Simulation summary

HSE06 predicts that Hg3MgSeTe3 (space group #160) ((0001) plane strained biaxially by +1.6%) has a calculated band gap of 0.25 eV.